cubic InLi₂Pt (F4̄3m)
functional: r2SCAN
superconducting gap Δ: 0.031 meV
London length λL: 33 nm
coherence length in the superconducting state: 4700 nm
electronic specific heat coefficient γ including electron-phonon enhancement: 4.5 mJ/(K² mol of formula units)
density of states at the Fermi level for both spins: 0.34 per eV per atom
ħΩ_p: 7.2 eV